HSE06 hybrid DFT gives LuVIr2Sb2 (I-42d) a volume of 20.0 Å³ per atom.